First-principles data

According to r²SCAN, CdIn3GeN5 [P2221, #17] has a ρ of 6.84 g/cm^3, an energy relative to competing phases of 24 meV atom⁻¹ and an energy of cohesion of 3.69 eV/atom.
According to r²SCAN+rVV10, Cs8ThPt6 [R-3, #148] has a mean atomic volume of 37 Å^3/atom.
At the r²SCAN level, Ti4WGe5Sb5 [P4/n, #85] shows a compression modulus of 116 GPa.
According to r²SCAN, NiAs-type CuSn [P63/mmc] has a ρ of 8.14 g/cm^3, an energy relative to competing phases of 11 meV atom⁻¹, an energy of cohesion of 3.57 eV/atom and a total DOS at the Fermi energy of 0.31 per eV per atom.
According to r²SCAN, magnesium silicon phosphide [Pna21, #33] has an E_form of -0.5 eV/atom.
At the r²SCAN+rVV10 level, NaZnSnPS [R3m] shows a mean atomic volume of 23 Å^3/atom.
At the r²SCAN level, the (0001) surface of CsThAu2Sb2 [P63/mmc] (another cut) shows a specific surface energy of 0.5 J m⁻².
At the r²SCAN level, the (012) surface of Pd2RhTe3 [Pnma] (remark: perhaps lowered by a distortion) shows a specific surface energy of 0.5 J m⁻².
At the r²SCANh level, Ca4TiN4 [P-1] shows an E_form of -1.4 eV/atom.
At the r²SCANh level, Ag32O16N15HS8 [P1, #1] shows a magnetic moment of 0.0 μB per atom.
According to r²SCAN+rVV10, yttrium oxyselenide [I4/mmm, #139] has a compression modulus of 93 GPa.
At the r²SCAN level, Ti4In2N [I41/amd, #141] shows a rigidity modulus of 74 GPa and a Young's modulus E of 187 GPa.
At the r²SCAN level, Ni3In2Sb [Cmcm, #63] shows an E_form of -0.2 eV/atom.
According to r²SCAN, NbVN3(001) surface [Cmcm, #63] has a specific surface energy of 1.5 J m⁻².
According to HSE06, Th2CmO6 [Immm, #71] has a computed band gap of 1.5 eV.
According to HSE06, with r²SCAN's spin-orbit correction, PtAsP [P213, #198] (light: sun, lifetime: 1, gap: HSE06, bands: semilocal) has a computed absorber band gap in the cell of 1.10 eV.